{"formula": "Lu₆As₂PSb₃", "sg": "#12", "xc": "GGA-PBEsol", "elastic Debye temperature [K]": 265.9}
{"formula": "MgGeZn₂S₄", "sg": "#25", "xc": "MACE-MPA-0 (machine-learned potential)", "elastic Debye temperature [K]": 235.7}
{"formula": "GaY₄PS₂", "sg": "#10", "xc": "GGA-PBEsol", "elastic Debye temperature [K]": 375.4}
{"formula": "Lu4N2TeSSe", "sg": "Cm", "xc": "PET-MAD-S 1.6 (machine-learned potential)", "elastic Debye temperature [K]": 267.4}
{"formula": "Cd₆S₅Se", "sg": "#160", "xc": "GGA-PBEsol", "elastic Debye temperature [K]": 211.6}
{"formula": "Be2CuInTe4", "sg": "I-42m", "xc": "GGA-PBEsol", "elastic Debye temperature [K]": 248.5}
{"formula": "Ca3BiBrCl2", "sg": "P4/mmm", "xc": "vdW-DF2", "elastic Debye temperature [K]": 245.2}
{"formula": "Zr3Nb3C4", "sg": "C2", "xc": "GGA-PBEsol", "elastic Debye temperature [K]": 570.5}
{"formula": "TiAlTa2C4", "sg": "P2/m", "xc": "GGA-PBEsol", "elastic Debye temperature [K]": 675.8}
{"formula": "AcLi₂NaP₂", "sg": "#164", "xc": "LDA", "elastic Debye temperature [K]": 378.6}
{"formula": "InLuO₃", "sg": "#74", "xc": "GGA-PBEsol", "elastic Debye temperature [K]": 330.0}
{"formula": "L10 IrTi", "xc": "GGA-PBEsol", "elastic Debye temperature [K]": 351.5}
{"formula": "Sn₃PbTe₂Se₂", "sg": "#65", "xc": "LDA", "elastic Debye temperature [K]": 232.6}
{"formula": "AgY₂Mg", "sg": "#99", "xc": "GGA-PBEsol", "elastic Debye temperature [K]": 222.8}
{"formula": "RhMoNb₆", "sg": "#65", "xc": "GGA-PBEsol", "elastic Debye temperature [K]": 379.2}
{"formula": "wolframite-type scandium niobate", "sg": "#13", "xc": "r²SCAN", "elastic Debye temperature [K]": 559.5}
{"formula": "AgCuSr₂", "sg": "#123", "xc": "HSE", "elastic Debye temperature [K]": 182.2}
{"formula": "InAl3N3As", "sg": "Pm", "xc": "PET-OMAD-S (machine-learned potential)", "elastic Debye temperature [K]": 464.5}
{"formula": "In2Se", "sg": "P-3m1", "xc": "GGA-PBEsol", "elastic Debye temperature [K]": 182.3}
{"formula": "Sc₂LuN", "sg": "#166", "xc": "GGA-PBEsol", "elastic Debye temperature [K]": 306.0}
{"formula": "AuNbTa₂", "sg": "#123", "xc": "HSE", "elastic Debye temperature [K]": 258.9}
{"formula": "In2Ga2Al3As7", "sg": "R3m", "xc": "GGA-PBEsol", "elastic Debye temperature [K]": 313.0}
{"formula": "AlPt₂Mg", "sg": "#139", "xc": "GGA-PBEsol", "elastic Debye temperature [K]": 317.9}
{"formula": "SnGeSi₄", "sg": "#44", "xc": "PET-OMat-S (machine-learned potential)", "elastic Debye temperature [K]": 406.9}